Computed values

V5Pt (space group Cmmm, #65) / optB88-vdW / formation energy: -0.30 eV/atom
Ti4MoIr3 (space group P4/mmm, #123) / GGA-PBEsol / formation energy: -0.70 eV/atom
SrCuBi (space group P-6m2, #187) / rMS-RPBEl (remark: doubtful: it includes the strain energy of another functional's geometry) / formation energy: -0.51 eV/atom
Sr2GeO4 (space group I4/mmm) / r²SCAN / formation energy: -2.67 eV/atom
SnGeTe3 (space group R-3) / r2SCAN+rVV10 / formation energy: -0.04 eV/atom
BaNi2Ga2 (space group I4/mmm) / HSE (remark: doubtful: it includes the strain energy of another functional's geometry) / formation energy: -0.25 eV/atom
PtZn2Cu4 (space group I4/mmm, #139) / r²SCAN / formation energy: -0.16 eV/atom
Au2Cu3In (space group P-6m2) / HSE / formation energy: 0.08 eV/atom
MgHgZn2Te4 (space group P3m1, #156) / LDA / formation energy: -0.42 eV/atom
LiMgHgSb (space group F-43m, #216) / SCAN+rVV10 / formation energy: -0.43 eV/atom
KLuIn2Br6 (space group R3) / r2SCAN+rVV10 (remark: doubtful: it relaxed to a cell whose proportions differ from the given one's by over 8%) / formation energy: -1.68 eV/atom
ordered Hf0.5Zr1.5Pt (space group P4mm, #99) / mBEEF / formation energy: -0.82 eV/atom
ScV2Al4 (space group I4/mmm, #139) / WC / formation energy: -0.37 eV/atom
KCdYF6 (space group P312, #149) / HSE / formation energy: -3.31 eV/atom
magnesium gallium selenide (MgGa2Se4) (space group P-42m, #111) / rSCAN (remark: doubtful: it includes the strain energy of another functional's geometry) / formation energy: -0.93 eV/atom
InGa3Sb2As2 (space group R3m, #160) / HSE / formation energy: -0.31 eV/atom